Calculated properties

[r2SCAN] RhFe2Ta [P4/nmm] (remark: the magnetic order is undecided): net magnetization = 1.2 μ_B/atom
[r²SCAN+rVV10] Sc3Si4Bi3 [Pmmm]: enthalpy of formation = -0.4 eV atom⁻¹
[r²SCAN+U] Be4MnO5 [Cmc21]: K_0 = 199 GPa
[r²SCAN+rVV10] VPtSbS6 [C2/m] (remark: the magnetic order is undecided): net magnetization = 0.0 μ_B/atom
[r²SCAN+U+rVV10] Cu6Si8CO22F4 [P-1]: enthalpy of formation = -2.3 eV atom⁻¹
[HSE06] GaLa3O6 [Cmc21]: computed direct band gap = 5.61 eV, computed E_g^SOC = 5.46 eV